Simulation summary

CrRhSnO6 (P42nm), (1 0 0) surface plane, terminated by 3 O, with CrRhSn beneath
functional: r2SCAN
vacuum work function: 6.28 eV

HgBeSe2 (Pna21), Se on Hg's site
functional: r2SCAN with HSE06 band edges
transition level ε(+2/+1) measured from the VBM: 0.14 eV
transition level ε(+2/+1) measured down from the CBM: 1.78 eV
transition level ε(+1/0) measured from the VBM: 0.43 eV
transition level ε(+1/0) measured down from the CBM: 1.49 eV
transition level ε(0/-2) measured from the VBM: 1.40 eV
transition level ε(0/-2) measured down from the CBM: 0.51 eV